DFT results

Q: What does r2SCAN+rVV10 give for an α-In2Se3-type monolayer of Ga2S3 (at -2% biaxial strain, uniform polarization reversal at fixed lattice, starting with the fourfold metal below and sixfold above, s is the path length over all atoms) (remark: not checked against measurements)?
A: The electrostatic potential jump across the slab at s = 0.29 Å, top minus bottom vacuum is -1.65 V, the electrostatic potential jump across the slab at s = 0.57 Å, top minus bottom vacuum is -1.56 V, the electrostatic potential jump across the slab at s = 0.84 Å, top minus bottom vacuum is -1.34 V, the electrostatic potential jump across the slab at s = 1.12 Å, top minus bottom vacuum is -1.04 V, the electrostatic potential jump across the slab at s = 1.39 Å, top minus bottom vacuum is -0.67 V and the electrostatic potential jump across the slab at s = 1.64 Å, top minus bottom vacuum is -0.31 V.